Simulation summary

We ran DFT-r2SCAN on SnPd<sub>5</sub>Sc [P4/mmm, tetragonal] and found that its number of 5p electrons per tin atom in filled states is 2.6 and its normalized first moment of the occupied Sn 5p projected density of states about E<sub>F</sub> is -3.31 eV.
When MnCu3 [P63/mmc] is calculated with DFT-r2SCAN, the number of 3d electrons per manganese atom in filled states is 5.6, the normalized first moment of the occupied Mn 3d projected density of states about E<sub>F</sub> is -3.30 eV, the number of 3d electrons per copper atom in filled states is 9.8 and the normalized first moment of the occupied Cu 3d projected density of states about E<sub>F</sub> is -3.20 eV.
We ran DFT-r2SCAN on Y3AuSn3 [C2/m] and found that its number of 4d electrons per yttrium atom in filled states is 2.1, its normalized first moment of the occupied Y 4d projected density of states about E<sub>F</sub> is -2.08 eV, its number of 5d electrons per gold atom in filled states is 9.6, its normalized first moment of the occupied Au 5d projected density of states about E<sub>F</sub> is -5.37 eV, its number of 5s electrons per tin atom in filled states is 1.4 and its normalized first moment of the occupied Sn 5s projected density of states about E<sub>F</sub> is -7.82 eV.
We ran DFT-r2SCAN on Cu<sub>3</sub>Pd<sub>3</sub>Mn [P6<sub>3</sub>/m, hexagonal] and found that its number of 3d electrons per manganese atom in filled states is 5.5, its normalized first moment of the occupied Mn 3d projected density of states about E<sub>F</sub> is -3.21 eV, its number of 4d electrons per palladium atom in filled states is 9.4, its normalized first moment of the occupied Pd 4d projected density of states about E<sub>F</sub> is -2.87 eV, its number of 3d electrons per copper atom in filled states is 9.8 and its normalized first moment of the occupied Cu 3d projected density of states about E<sub>F</sub> is -2.67 eV.
We ran r²SCAN+rVV10 on Rb2K2ZnP2 [R-3m] and found that its number of 4p electrons per rubidium atom in filled states is 6.0, its band center ε_4p − E<sub>VBM</sub> of occupied Rb states is -11.71 eV, its number of 3p electrons per potassium atom in filled states is 6.0, its band center ε_3p − E<sub>VBM</sub> of occupied K states is -14.57 eV, its number of 3d electrons per zinc atom in filled states is 9.9 and its band center ε_3d − E<sub>VBM</sub> of occupied Zn states is -6.66 eV.
When SnRh<sub>3</sub>La<sub>6</sub> [P2<sub>1</sub>/m, monoclinic] is calculated with DFT-r2SCAN, the number of 5d electrons per lanthanum atom in filled states is 2.0, the normalized first moment of the occupied La 5d projected density of states about E<sub>F</sub> is -1.92 eV, the number of 4f electrons per lanthanum atom in filled states is 0.2, the normalized first moment of the occupied La 4f projected density of states about E<sub>F</sub> is -1.99 eV, the number of 4d electrons per rhodium atom in filled states is 8.3 and the normalized first moment of the occupied Rh 4d projected density of states about E<sub>F</sub> is -2.66 eV.
We ran r²SCAN+rVV10 on SnPb<sub>3</sub>Te<sub>4</sub> [Pmn2<sub>1</sub>, orthorhombic] and found that its number of 5s electrons per tellurium atom in filled states is 1.8, its band center ε_5s − E<sub>VBM</sub> of occupied Te states is -10.91 eV, its number of 5p electrons per tellurium atom in filled states is 4.4 and its band center ε_5p − E<sub>VBM</sub> of occupied Te states is -2.26 eV.
When BaCu2GeSeS3 [P1] is calculated with DFT-r2SCAN, the number of 5p electrons per barium atom in filled states is 6.0, the band center ε_5p − E<sub>VBM</sub> of occupied Ba states is -13.45 eV, the number of 3d electrons per copper atom in filled states is 9.8, the band center ε_3d − E<sub>VBM</sub> of occupied Cu states is -2.08 eV, the number of 4s electrons per germanium atom in filled states is 1.2 and the band center ε_4s − E<sub>VBM</sub> of occupied Ge states is -10.87 eV.
When MnNbTi<sub>3</sub> [C2/m, monoclinic] is calculated with DFT-r2SCAN, the number of 3d electrons per titanium atom in filled states is 2.9, the normalized first moment of the occupied Ti 3d projected density of states about E<sub>F</sub> is -1.33 eV, the number of 4d electrons per niobium atom in filled states is 4.4, the normalized first moment of the occupied Nb 4d projected density of states about E<sub>F</sub> is -1.66 eV, the number of 3d electrons per manganese atom in filled states is 5.9 and the normalized first moment of the occupied Mn 3d projected density of states about E<sub>F</sub> is -1.91 eV.
When Sc<sub>3</sub>GeN [Cmcm, orthorhombic] is calculated with DFT-r2SCAN, the number of 3d electrons per scandium atom in filled states is 1.7, the normalized first moment of the occupied Sc 3d projected density of states about E<sub>F</sub> is -2.07 eV, the number of 4s electrons per germanium atom in filled states is 1.5, the normalized first moment of the occupied Ge 4s projected density of states about E<sub>F</sub> is -8.81 eV, the number of 4p electrons per germanium atom in filled states is 3.3 and the normalized first moment of the occupied Ge 4p projected density of states about E<sub>F</sub> is -2.55 eV.
When shannonite (Pb<sub>2</sub>O<sub>4</sub>C) is calculated with DFT-r2SCAN, the number of 6s electrons per lead atom in filled states is 1.8, the band center ε_6s − E<sub>VBM</sub> of occupied Pb states is -5.25 eV, the number of 6p electrons per lead atom in filled states is 1.0, the band center ε_6p − E<sub>VBM</sub> of occupied Pb states is -2.38 eV, the number of 2p electrons per carbon atom in filled states is 1.4 and the band center ε_2p − E<sub>VBM</sub> of occupied C states is -6.23 eV.
When AgPd<sub>4</sub>La [F-43m, cubic] is calculated with DFT-r2SCAN, the number of 5d electrons per lanthanum atom in filled states is 2.1, the normalized first moment of the occupied La 5d projected density of states about E<sub>F</sub> is -2.41 eV, the number of 4f electrons per lanthanum atom in filled states is 0.2, the normalized first moment of the occupied La 4f projected density of states about E<sub>F</sub> is -2.22 eV, the number of 4d electrons per palladium atom in filled states is 9.3 and the normalized first moment of the occupied Pd 4d projected density of states about E<sub>F</sub> is -2.55 eV.
We ran DFT-r2SCAN on Ba2PdGa5 [Cmcm] and found that its number of 5p electrons per barium atom in filled states is 5.9, its normalized first moment of the occupied Ba 5p projected density of states about E<sub>F</sub> is -13.46 eV, its number of 4d electrons per palladium atom in filled states is 9.5, its normalized first moment of the occupied Pd 4d projected density of states about E<sub>F</sub> is -2.72 eV, its number of 4s electrons per gallium atom in filled states is 1.3 and its normalized first moment of the occupied Ga 4s projected density of states about E<sub>F</sub> is -5.90 eV.
When C11H10N2O2 [P21] is calculated with r²SCAN+rVV10, the number of 2p electrons per nitrogen atom in filled states is 3.5 and the band center ε_2p − E<sub>VBM</sub> of occupied N states is -5.73 eV.
We ran DFT-r2SCAN on Fe5Co [P2/m] and found that its number of 3d electrons per iron atom in filled states is 6.8, its normalized first moment of the occupied Fe 3d projected density of states about E<sub>F</sub> is -2.40 eV, its number of 3d electrons per cobalt atom in filled states is 7.7 and its normalized first moment of the occupied Co 3d projected density of states about E<sub>F</sub> is -2.72 eV.
We ran DFT-r2SCAN on Co<sub>2</sub>HgS<sub>4</sub> [Fd-3m, cubic] and found that its number of 5d electrons per mercury atom in filled states is 9.9, its band center ε_5d − E<sub>VBM</sub> of occupied Hg states is -7.10 eV, its number of 3d electrons per cobalt atom in filled states is 7.6, its band center ε_3d − E<sub>VBM</sub> of occupied Co states is -1.77 eV, its number of 3p electrons per sulfur atom in filled states is 4.6 and its band center ε_3p − E<sub>VBM</sub> of occupied S states is -3.71 eV.
When Cr<sub>2</sub>VB<sub>2</sub> [P4/mbm, tetragonal] is calculated with DFT-r2SCAN, the number of 3d electrons per vanadium atom in filled states is 3.8, the normalized first moment of the occupied V 3d projected density of states about E<sub>F</sub> is -2.64 eV, the number of 3d electrons per chromium atom in filled states is 5.2, the normalized first moment of the occupied Cr 3d projected density of states about E<sub>F</sub> is -2.85 eV, the number of 2p electrons per boron atom in filled states is 2.6 and the normalized first moment of the occupied B 2p projected density of states about E<sub>F</sub> is -4.68 eV.
When SnPb<sub>2</sub>Rb<sub>3</sub>Cl<sub>9</sub> [P-3m1, trigonal] is calculated with r²SCAN+rVV10, the number of 4p electrons per rubidium atom in filled states is 6.0, the band center ε_4p − E<sub>VBM</sub> of occupied Rb states is -11.78 eV, the number of 6s electrons per lead atom in filled states is 1.9, the band center ε_6s − E<sub>VBM</sub> of occupied Pb states is -7.49 eV, the number of 6p electrons per lead atom in filled states is 1.3 and the number of 5s electrons per tin atom in filled states is 1.9.
When Ta<sub>3</sub>LaSr<sub>3</sub>O<sub>12</sub> [R3m, rhombohedral] is calculated with DFT-r2SCAN, the number of 5d electrons per lanthanum atom in filled states is 1.1, the band center ε_5d − E<sub>VBM</sub> of occupied La states is -2.66 eV, the number of 4f electrons per lanthanum atom in filled states is 0.2, the band center ε_4f − E<sub>VBM</sub> of occupied La states is -1.74 eV, the number of 5d electrons per tantalum atom in filled states is 2.4 and the band center ε_5d − E<sub>VBM</sub> of occupied Ta states is -3.57 eV.
We ran r²SCAN+rVV10 on InCuAt<sub>4</sub> [I-4, tetragonal] and found that its number of 6p electrons per astatine atom in filled states is 5.2 and its band center ε_6p − E<sub>VBM</sub> of occupied At states is -2.37 eV.
When AuAg<sub>4</sub>La [F-43m, cubic] is calculated with DFT-r2SCAN, the number of 5d electrons per lanthanum atom in filled states is 2.5, the normalized first moment of the occupied La 5d projected density of states about E<sub>F</sub> is -2.51 eV, the number of 4f electrons per lanthanum atom in filled states is 0.2, the normalized first moment of the occupied La 4f projected density of states about E<sub>F</sub> is -2.56 eV, the number of 4d electrons per silver atom in filled states is 9.8 and the normalized first moment of the occupied Ag 4d projected density of states about E<sub>F</sub> is -5.06 eV.
When Bi<sub>2</sub>CaBa<sub>3</sub>O<sub>9</sub> [Immm, orthorhombic] is calculated with DFT-r2SCAN, the number of 5p electrons per barium atom in filled states is 5.9, the band center ε_5p − E<sub>VBM</sub> of occupied Ba states is -10.80 eV, the number of 6s electrons per bismuth atom in filled states is 0.9, the band center ε_6s − E<sub>VBM</sub> of occupied Bi states is -8.42 eV, the number of 6p electrons per bismuth atom in filled states is 1.1 and the band center ε_6p − E<sub>VBM</sub> of occupied Bi states is -3.72 eV.
When Zr<sub>4</sub>Sr<sub>4</sub>O<sub>11</sub> [Pm, monoclinic] is calculated with DFT-r2SCAN, the number of 4d electrons per zirconium atom in filled states is 1.9, the band center ε_4d − E<sub>VBM</sub> of occupied Zr states is -6.46 eV, the number of 2p electrons per oxygen atom in filled states is 5.1 and the band center ε_2p − E<sub>VBM</sub> of occupied O states is -5.67 eV.
When Ga<sub>3</sub>Pd<sub>2</sub>Ba [Cmcm, orthorhombic] is calculated with DFT-r2SCAN, the number of 4p electrons per gallium atom in filled states is 2.3 and the normalized first moment of the occupied Ga 4p projected density of states about E<sub>F</sub> is -3.05 eV.